First-principles data

Compound; System; Theory; Remark; Bader partial charge on the titanium atom [e]; Total ligand charge by Bader partitioning [e]; Outward movement of the Ti atom [Å]; Shortest bond distance from the Ti atom to the surface [Å]; Nb(Ti–surface), remaining
pristine anatase TiO2(101); "top Ti atom (originally bonded to 5 O) carrying 3 dmae (the surface has 3 H on its O atoms; dmae = 2-dimethylaminoethoxide), cell area 1.55 nm²"; r²SCAN+rVV10; "a state may be metastable; crowded by its periodic images"; 2.35; -1.58; 0.38; 1.91; 3